DFT results

## ordered Zr0.25Hf0.75O2 (Pmmm, No. 47)
MACE-MPA-0 (machine-learned potential) results
heat of formation: -3.65 eV/atom

## ordered In0.125Ga0.875Se (P3m1, No. 156)
MACE-MPA-0+D3(BJ) (machine-learned potential) results
remark: without LO-TO splitting
highest Γ-point phonon frequency: 290 cm⁻¹

## TiSe2O6 (P2_1/c, No. 14), -3% biaxial strain in the (100) plane
HSE03 results
calculated lowest direct bandgap: 3.704 eV

## WZrSi2 (Pmc2_1, No. 26)
SevenNet-0 (machine-learned potential) results
remark: without LO-TO splitting
highest Γ-point phonon frequency: 405 cm⁻¹

## KSnF3 (Pm-3m)
SevenNet-l3i5 (machine-learned potential) results
wavenumber of the lowest-lying optical phonon at the Brillouin zone centre (negative if imaginary): -112.5 cm⁻¹

## spinel Sn3N4, +1.8% shear strain between [110] and [001]
DFT-PBE results
E(ε) − E(0): 1.697 meV/atom
τ_shear: 2.232 GPa

## ZnCo3C (Pm-3m)
DFT (LDA) results
volume: 9.7 Å^3/atom

## SnGeSSe (R3m)
DFT (r2SCAN) results
a: 3.980 Å
cell parameter along the c axis: 21.59 Å
crystallographic density Dx: 5.088 g/cc
mean nearest-neighbour (NN) spacing: 2.674 Å